Computed values

We ran r2SCAN on monoclinic Ag₈Cd₁₆PtAl₇O₃₂ (space group No. 8) and found that its energy of formation is -1.49 eV/atom.
When ZrAsS (space group Immm) is calculated with r2SCAN+rVV10, the energy of formation is -1.45 eV/atom.
We ran r2SCAN on pyrite-type ZnSe₂ (space group No. 205) and found that its energy of formation is -0.43 eV/atom.
We ran r2SCAN on triclinic Co₂Ni₁₃ (space group No. 2) and found that its energy of formation is 0.00 eV/atom.
When triclinic ordered BiGa₂Se₀.₁₂₅S₃.₈₇₅ (space group No. 1) is calculated with r2SCANh, the energy of formation is -0.73 eV/atom.
We ran r2SCAN on tetragonal KIn(CN)₄ (space group No. 88) and found that its energy of formation is 0.15 eV/atom.
When orthorhombic Ac₂Al₃Si (space group No. 25) is calculated with r2SCAN, the energy of formation is -0.57 eV/atom.
We ran B3LYP on triclinic ordered Hg₀.₁₂₅Zn₁.₈₇₅GaO₂N (space group No. 1) and found that its energy of formation is -1.20 eV/atom.
When Fe3Rh4Ge (space group Im-3m) is calculated with r2SCAN, the energy of formation is -0.29 eV/atom.
We ran r2SCAN on orthorhombic Ba₈Sr₈Ca₈Mo₈O₄₇S (space group No. 44) and found that its energy of formation is -2.88 eV/atom.
When rhombohedral ordered HgSe₀.₈S₀.₂ (space group No. 160) is calculated with r2SCAN, the energy of formation is -0.24 eV/atom.
When orthorhombic CaAg₃Ga₂ (space group No. 65) is calculated with r2SCAN, the energy of formation is -0.25 eV/atom.